{"formula": "LiC", "sg": "Immm", "case": "(100)-oriented surface, 9.1 Å film", "xc": "DFT (r2SCAN)", "E_vac − E_CBM [eV]": 2.52}
{"formula": "CdI2-type hafnium disulfide", "case": "two-dimensional crystal, 1 layer", "xc": "PBE+rVV10L", "E_vac − E_CBM [eV]": 5.09}
{"formula": "SnPS3", "sg": "R-3", "case": "two-dimensional crystal, 2 layers", "xc": "HSE06@PBE", "E_vac − E_CBM [eV]": 3.86}
{"formula": "MgCd2Te3", "sg": "P3m1", "case": "(11-20)-oriented surface, 4.7 Å film", "xc": "DFT (LDA)", "E_vac − E_CBM [eV]": 3.48}
{"formula": "Sn3GeS4", "case": "two-dimensional crystal", "xc": "hybrid DFT (HSE06)", "remark": "doubtful", "E_vac − E_CBM [eV]": 3.02}
{"formula": "Cd2HgSeTe2", "sg": "P3m1", "case": "(11-20) surface, 6.7 Å film", "xc": "DFT (PBEsol)", "E_vac − E_CBM [eV]": 4.07}
{"formula": "rutile hafnium oxide", "sg": "P42/mnm", "case": "(001)-oriented surface, 9.7 Å film", "xc": "DFT (r2SCAN)", "E_vac − E_CBM [eV]": 1.73, "expt.": "HfO2 (phase not stated): electron affinity 2.7 eV"}
{"formula": "SiO2", "case": "(0001) film, about 9 Å thick, with Se for the outermost O", "xc": "DFT (PBEsol)", "E_vac − E_CBM [eV]": 4.09}